## CoCu2In intermetallic (space group P4/mmm)
revTPSS results
remark: doubtful
N(E) within ~0.2 eV of E_F: 0.484 states/eV per atom

## HfZrN2 (space group P4/mmm), on the lattice of HfZrC2
LDA (VWN) results
N(E) within ~0.2 eV of E_F: 0.345 states/eV per atom
Fermi velocity averaged over the Fermi surface: 9.186 10⁵ m/s

## InSb (space group Immm), -0.5% biaxial strain in the (100) plane
GGA-PBE results
N(E) within ~0.2 eV of E_F: 0.417 states/eV per atom
Fermi velocity averaged over the Fermi surface: 11.71 10⁵ m/s
total energy per atom referenced to zero strain: 0.469 meV per atom
average of the two in-plane principal stresses (tension taken as positive): -0.534 GPa

## zirconium tantalum titanium silicide Zr2TaTiSi4 (space group Pm), ε_[100] = +1%, uniaxial
GGA-PBEsol results
N(E) within ~0.2 eV of E_F: 0.426 states/eV per atom
total energy per atom referenced to zero strain: 1.387 meV per atom
uniaxial stress σ (positive in tension): 2.761 GPa

## palladium tin antimonide Pd3Sn2Sb2 (space group Cm)
LAK results
N(E) within ~0.2 eV of E_F: 0.328 states/eV per atom

## C54-titanium disilicide, ε_[100] = +1.5%, uniaxial
GGA-PBE results
N(E) within ~0.2 eV of E_F: 0.372 states/eV per atom
total energy per atom referenced to zero strain: 2.511 meV per atom
uniaxial stress σ (positive in tension): 4.071 GPa

## lithium iron telluride Li2FeTe2 (space group P-4m2), +0.5% (001) biaxial strain
GGA-PBE results
remark: not the ground state; doubtful
N(E) within ~0.2 eV of E_F: 0.829 states/eV per atom

## ZrTaGe2Si2 (space group C2)
rSCAN results
N(E) within ~0.2 eV of E_F: 0.245 states/eV per atom

## Fe2NF2Cl (space group Pmmm)
GGA-PBEsol results
remark: not the ground state
N(E) within ~0.2 eV of E_F: 0.832 states/eV per atom
degree of spin polarisation around E_F: -26.27 %
maximum local spin moment: 2.000 μB

## Re2S3Se (space group P3m1), at 1.5 GPa
PBE+D3(BJ) results
N(E) within ~0.2 eV of E_F: 0.753 states/eV per atom

## Fe2CoPd2Ni3 (space group C2/m), +1.6% biaxial strain in the (010) plane
rev-vdW-DF2 results
N(E) within ~0.2 eV of E_F: 0.763 states/eV per atom
degree of spin polarisation around E_F: -62.94 %
maximum local spin moment: 2.896 μB

## Co2As (dicobalt arsenide) (space group P4/nmm), at the lattice parameters of Cu2As
GGA-PBEsol results
N(E) within ~0.2 eV of E_F: 1.482 states/eV per atom
degree of spin polarisation around E_F: -76.67 %
maximum local spin moment: 1.139 μB

## Fe2Pd intermetallic (space group I4/mmm)
WC results
N(E) within ~0.2 eV of E_F: 0.811 states/eV per atom
Fermi velocity averaged over the Fermi surface: 3.498 10⁵ m/s
degree of spin polarisation around E_F: -58.75 %
maximum local spin moment: 2.704 μB

## TaSe2 (tantalum diselenide), 2D sheet, uniaxial ε = -0.75% along the shortest lattice translation
GGA-PBEsol results
N(E) within ~0.2 eV of E_F: 0.790 states/eV per atom
total energy per atom referenced to zero strain: 0.579 meV per atom
uniaxial stress (tension positive): -0.713 N/m

## Ni2Al3 intermetallic (space group P-3m1), at the lattice parameters of Pt2Al3
GGA-PBE results
N(E) within ~0.2 eV of E_F: 0.305 states/eV per atom
intraband plasma frequency ω_p (isotropic average): 4.922 eV
ω_p (basal plane): 5.230 eV
ω_p ∥ c: 4.239 eV
ρ_0λ averaged over transport directions: 14.96 10⁻¹⁶ Ω m²
basal-plane ρλ: 13.34 10⁻¹⁶ Ω m²

## SbB3N4 (space group Imm2), pressurized to 3 GPa
LDA results
N(E) within ~0.2 eV of E_F: 0.214 states/eV per atom